Calculations on La2BiTe (I4_1/amd, #141) with r²SCAN+rVV10 yield a magnetization M of 0.00 Bohr magnetons per atom. With r2SCAN meta-GGA, we obtain for Pt3Ga7 (Im-3m, #229) a magnetization M of 0.00 Bohr magnetons per atom. With r2SCAN meta-GGA, we obtain for ScSnH (Pnma) a magnetization M of 0.00 Bohr magnetons per atom. With r²SCAN+rVV10, we obtain for La3O3Se (R-3) a magnetization M of 0.00 Bohr magnetons per atom. Calculations on Zr4Co4Ge7 (I4/mmm) with r2SCAN meta-GGA yield a magnetization M of 0.00 Bohr magnetons per atom. Calculations on Mg3RhSn (Cmcm, #63) with r2SCAN meta-GGA yield a magnetization M of 0.00 Bohr magnetons per atom. Calculations on NiPd6Ga2 (Fmmm, #69) with r2SCAN meta-GGA yield a magnetization M of 0.00 Bohr magnetons per atom. Calculations on ZrMoAl (Imma, #74) with r2SCAN meta-GGA yield a magnetization M of 0.00 Bohr magnetons per atom. Calculations on HoIn3 (Pm-3m, #221) with r2SCAN meta-GGA (remark: 4f moments left out) yield a magnetization M of 0.00 Bohr magnetons per atom. With r2SCAN meta-GGA, we obtain for MgHg4Te5 (I-4m2, #119) a magnetization M of 0.00 Bohr magnetons per atom. Calculations on AgCuHgSiTe4 (I-4, #82) with r2SCAN meta-GGA yield a magnetization M of 0.00 Bohr magnetons per atom. Calculations on Ta2Te3 (C2/m) with vdW-DF3-opt2 yield a magnetization M of 0.00 Bohr magnetons per atom.